Simulation summary

Within r2SCAN+rVV10 with HSE06 band edges, a film of cubic Cu(110) on rhombohedral ZnSnF6(01-12), fit 2 (remark: this method failed a lab check: a barrier's change between two metals on one substrate) is found to have a Schottky barrier Φn of 0.162 eV and a Schottky barrier Φp of 6.16 eV. Within r2SCAN with HSE06 band edges, the ZnS(001)–ScSi interface (remark: this method failed a lab check: a barrier's change between two contacts on one III–V crystal; this method failed a lab check: a barrier's change between two nitrides or other such compounds on Si or Ge) is found to have a Schottky barrier Φn of 1.09 eV and a Schottky barrier Φp of 2.27 eV.